DFT results

Task: estimate the DFT-r2SCAN result for orthorhombic molybdic oxide [Pna2_1].
Answer: longitudinal piezoelectric e constant maximised over direction 2.87 C/m2, longitudinal piezoelectric d constant maximised over direction 22.0 pC/N, largest electromechanical coupling k_t² 4.4 %, maximum thickness-shear electromechanical coupling coefficient k² 10.3 %, largest effective e_31 of a substrate-clamped film 2.46 C/m2 and largest piezoelectric energy harvesting (PEH) figure of merit 5.2 GPa

Q: What does HSE06 + spin-orbit coupling give for electron carriers in rhombohedral MgZrS3O12 [R3c]?
A: The Seebeck coefficient α for a doping density of 1e+18/cm³ at room temperature is -716 μV/K, the Seebeck coefficient α for a doping density of 1e+19/cm³ at room temperature is -518 μV/K, the Seebeck coefficient α for a doping density of 1e+20/cm³ at room temperature is -319 μV/K and the Seebeck coefficient α for a doping density of 1e+21/cm³ at room temperature is -115 μV/K.

Task: estimate the r2SCAN+rVV10 and r2SCAN result for hexagonal Mg2Ba2Sb2O [P6_3/mmc].
Answer: frequency of the strongest IR mode 269 1/cm, maximum IR mode intensity 1783 km/mol, sum of IR intensities 3368 km/mol and max. polar LO freq. 638 1/cm

Task: estimate the DFT-r2SCAN result for orthorhombic zirconium ruthenium phosphide.
Answer: phonon free energy F_ph(50 K) 40 meV/atom, phonon free energy F_ph(100 K) 38 meV/atom, phonon free energy F_ph(200 K) 24 meV/atom, phonon free energy F_ph(298 K) 1 meV/atom, phonon free energy F_ph(600 K) -113 meV/atom and phonon free energy F_ph(1000 K) -323 meV/atom

Q: What does DFT-r2SCAN give for chalcopyrite-type LiPN2 (at 600 K)?
A: The lattice thermal conductivity along the a axis is 18 W m⁻¹ K⁻¹, the lattice thermal conductivity κ_l in the b direction is 18 W m⁻¹ K⁻¹ and the lattice part of the thermal conductivity along c is 20 W m⁻¹ K⁻¹.

Q: What does DFT-HSE06 give for Bi2FeCrO6 [R3]?
A: The clamped-ion dielectric permittivity ε(∞) is 6.28, the refractive index (RI) is 2.50, the double refraction is 0.095, the R (below E_g) is 0.184 and the electronic polarizability α_e is 18.7 Å³ per formula unit.

Task: estimate the r2SCAN + spin-orbit coupling result for electron carriers in monoclinic In2Te2S [C2/m].
Answer: max. power factor/τ (Seebeck magnitude ≥ 100 μV/K, T = 300 K) 7.0 ×10¹⁰ W/(m K² s) and max. power factor/τ (Seebeck magnitude ≥ 100 μV/K, T = 600 K) 24 ×10¹⁰ W/(m K² s)

Task: estimate the DFT-r2SCAN result for Zn3Sn2O7 [Cmc21].
Answer: atomic volume 11 Å3/atom

Task: estimate the HSE06 + spin-orbit coupling result for electrons in La2Sn2O7 [Fd-3m].
Answer: Seebeck coefficient α for a doping density of 1e+18/cm³ at 600 K -447 μV/K, Seebeck coefficient α for a doping density of 1e+19/cm³ at 600 K -254 μV/K and Seebeck coefficient α for a doping density of 1e+20/cm³ at 600 K -93 μV/K

Q: What does DFT-r2SCAN give for tetragonal TlPd5As [P4/mmm] (remark: without LO-TO splitting)?
A: The highest phonon wavenumber at q = 0 (without LO–TO splitting) is 227 1/cm.

Task: estimate the DFT-r2SCAN result for columbite-type calcium metaniobate (at 300 K).
Answer: median mean free path (MFP) of heat-conducting phonons 19 nm, v_median of heat-carrying phonons 2.9 km/s and κ-weighted median phonon relaxation time 6.4 ps

Task: estimate the DFT-r2SCAN result for trigonal MnZn4S5 [P3m1].
Answer: zinc phonon band centre 149 1/cm, manganese phonon band centre 168 1/cm and sulfur phonon band centre 267 1/cm